compound & symmetry & theory & mean atomic volume [Å3/atom] \\
\hline
tetragonal La4 Ni1 Sb5 & P4/nmm & r²SCAN+rVV10 & 31 \\
orthorhombic Au1 Hf1 O5 Ti1 & Cmm2 & r²SCAN+U & 13 \\
hexagonal Nb1 S5 W1 & P6_3mc & r²SCAN+rVV10 & 19 \\
trigonal Ag3 Cl6 Ru1 & P-31c & r²SCAN+rVV10 & 22 \\
monoclinic Al2 K3 Mn5 O14 & Cm & r²SCAN+rVV10 & 13 \\
hexagonal C3 Mo2 W1 & P-62m & r2SCAN & 10 \\
monoclinic Fe2 Mn1 V4 & C2/m & r2SCAN & 13 \\
trigonal Bi2 Ge1 Se5 & P-3m1 & r²SCAN+rVV10 & 29 \\
rhombohedral B2 La3 & R-3 & r2SCAN & 24 \\
triclinic As1 Co1 Cu1 O5 & P-1 & r²SCAN+U+rVV10 & 11 \\
trigonal ordered Hg0.6Cd0.4Te & P3_221 & r²SCAN+rVV10 & 31 \\
Ag2PtZrO5 & P21/c & r2SCAN & 13 \\